DFT results

* hexagonal VN (space group P63/mmc, #194), -3% biaxial strain in (0001), no Poisson relaxation: rSCAN computed band gap 0.0 eV [measured: unstrained VN (NaCl type, Fm-3m): band gap 0 eV (a metal, no gap)]
* orthorhombic ordered Zr0.5Ti0.5Cu (space group Amm2, #38), +1.6% isotropic strain within the (100) plane: DFT-PBEsol computed band gap 0.0 eV
* tetragonal Hf2TiC3 (space group I4/mmm, #139): DFT (LDA) density of states within about 0.2 eV of the Fermi level 0.136 states/eV per atom
* tetragonal ordered SrIn0.8Al0.2 (space group P4/mmm, #123): DFT-PBEsol energy of formation -0.4 eV per atom